First-principles data

## RuO2 (space group P42/mnm), P bound to the Ru vacancy, P coordinated by 6 O
r2SCAN meta-GGA results
remark: run without spin, though r2SCAN would give the crystal moments
ħω_min of the three P normal modes (frozen host): 51 meV
ħω_2 of P in the frozen host (ω_1 ≤ ω_2 ≤ ω_3): 52 meV
vibrational quantum hν of P in a rigid host (stiffest of three modes): 55 meV

## TaSi2 (space group P6222), interstitial P diffusion, phosphorus kicking out lattice Si, top saddle of the three-dimensional diffusion network, P next to 4 Si and 3 Ta, host Si pushed off their sites
r2SCAN meta-GGA results
ħω of P (softer of two modes perpendicular to the path, fixed host): 45 meV
higher P vibrational frequency ħω normal to the jump path in a rigid host lattice: 48 meV

## Ta2N (space group P-31m), interstitial P atom (P_{i}), ground-state site, P displaces host N from its site, 6-fold Ta coordination, ejected N off the lattice
r2SCAN meta-GGA results
ħω_min of the three P normal modes (frozen host): 59 meV
ħω_2 of P in the frozen host (ω_1 ≤ ω_2 ≤ ω_3): 60 meV
vibrational quantum hν of P in a rigid host (stiffest of three modes): 63 meV